According to DFT-HSE06, wurtsalt ZnZrN2 (P3m1) has a calculated Eg^dir of 3.93 eV and a calculated band gap including spin-orbit coupling of 3.20 eV.
According to DFT-r2SCAN, InS (I4/mmm) has a net spin moment of 0.0 μB/atom.
According to r2SCAN+rVV10, 3R-ZrCl2 (R3m) has a net spin moment of 0.0 μB/atom.
At the DFT-r2SCAN level, the (21-30) face of Al2InN3 (P6_3mc) shows a surface formation energy of 1.7 J/m2.
According to DFT-r2SCAN, Cd4NaAs3 (R-3m) has a formation energy from the elements of -0.3 eV/atom.
At the r2SCAN+rVV10 level, the (2 0 1) face of P4O8 (C2/c) shows a surface formation energy of 0.3 J/m2.
According to DFT-r2SCAN, MoMn3S6 (P-1) has a density of 4.17 g/cc, a signed distance to the hull of all other phases (positive above) of 154 meV atom⁻¹, a cohesive energy per atom of 4.13 eV/atom and a total DOS at the Fermi energy of 0.19 per eV per atom.
According to DFT-r2SCAN, NbTi2O6 (P4_2/mnm) has a surface energy of the most stable facet and termination of 0.68 J/m2 and an electron work function for the energetically most favorable surface orientation and termination of 4.70 eV.
At the DFT-r2SCAN level, GaHf4N2 (P6_3/mmc) shows a surface energy weighted by Wulff facet area fractions of 2.01 J/m2, a dominant facet family's share of the equilibrium crystal shape (ECS) area of 49 %, an ECS flatness of 1, a crystal elongation from the Wulff construction of 1.27, a Wulff shape sphericity Ψ of 0.94 and a formation energy ΔEf for a 5 nm crystallite of -1.037 eV/atom.
At the DFT-r2SCAN level, PbTiB2O6 (R-3) shows a crystal elongation from the Wulff construction of 1, an ECS flatness of 1.79, a dominant facet family's share of the equilibrium crystal shape (ECS) area of 41 %, a surface energy weighted by Wulff facet area fractions of 0.57 J/m2, a formation energy ΔEf for a 5 nm crystallite of -2.526 eV/atom and a Wulff shape sphericity Ψ of 0.869.
At the r2SCAN+rVV10 level, Zr3GaO (Pnma) shows a density of 7.06 g/cc, a signed distance to the hull of all other phases (positive above) of 48 meV atom⁻¹, a cohesive energy per atom of 6.26 eV/atom and a total DOS at the Fermi energy of 0.51 per eV per atom.
At the r2SCAN+rVV10 level, MnPaSi2 (Pnma) shows a net spin moment of 0.0 μB/atom.
At the DFT-r2SCAN level, the (001) surface of LaNiGe2 (Cmcm) (no spin) shows a surface formation energy of 1.1 J/m2.
According to DFT-HSE06, V15PaSr24O64 (R3m) has a calculated band-gap energy of 4.0 eV.
According to r2SCAN+rVV10, against HSE06's band edges, an iron interstitial defect (Fe_{i}) in W2NCl9 (P2_1/c) has an ionisation energy of the defect's deepest level with respect to the closer band edge of 0.88 eV.
According to DFT (LDA), the (0 1 1) face of ZnZr3N (Cmcm) has a surface formation energy of 2.0 J/m2.
According to DFT-r2SCAN, Cd5Se4S (I-4m2) has an Eb (hydrogenic donor) of 15.4 meV, an aB* of a hydrogen-like donor of 46.9 Å and a static permittivity εs in the screened Coulomb potential of a point charge of 9.9.
According to DFT-HSE06, Ta7ErO19 (P-6c2) (remark: 4f levels left out) has a calculated Eg^dir of 4.85 eV.
At the DFT-r2SCAN level, the (1 5 0) face of Nb3SiC (Cmcm) shows a WF of 4.0 eV.
According to DFT-HSE06, NdLa3O6 (R-3) (remark: 4f moments left out) has a net spin moment of 0.0 μB/atom.
At the DFT-r2SCAN level, the (1 3 1) face of CuNdCsTe3 (Cmcm) shows a WF of 4.1 eV.
According to r2SCAN+U, quadruple perovskite Fe4Cu3NdO12 has a modulus of elasticity in shear of 104 GPa and an E-modulus of 268 GPa.
At the r2SCAN+rVV10 level, chalcopyrite GaCuTe2 shows an atomic volume of 27 A^3/atom.
According to DFT-r2SCAN, the (1 1 0) face of GaLa3O6 (Cmc2_1) has a surface formation energy of 0.9 J/m2.
At the r2SCAN+U level, Ti10SmCa8NaSi10O50 (P1) shows an atomic volume of 12 A^3/atom.
According to DFT-r2SCAN, RbCdGeAs2 (P-1) has a high-frequency dielectric constant ε∞ (r2SCAN) of 8.51.
At the the study of a defect in HSE06 (with r2SCAN+rVV10's lattice and size correction) level, oxygen substituting for nitrogen (O_{N}) in KLaSiC4N8 (P2_12_12) shows an EA − E_VBM of the defect (HSE06) of 2.45 eV, a HSE06-calculated depth ΔE of the deepest defect level from the closer of Ec and Ev of 2.45 eV and a dopant donor level below the CBM (HSE06) of 2.84 eV.
According to DFT-r2SCAN, Zn15Nd2Ge2 (R-3m) (remark: 4f moments left out) has a net spin moment of 0.0 μB/atom.
At the DFT (LDA) level, GaRh3Mg3 (I4mm) shows a net spin moment of 0.0 μB/atom.
At the r2SCAN+rVV10 level, SnHgLi2Se4 (Pc) shows a formation energy from the elements of -0.8 eV/atom.
According to DFT-r2SCAN, the (1 1 0) face of Al15BiAg16Te8Se24 (P1) has a surface formation energy of 0.4 J/m2.
At the DFT-HSE06 level, MnGeBr4 (C2/m) shows a calculated band-gap energy of 3.4 eV.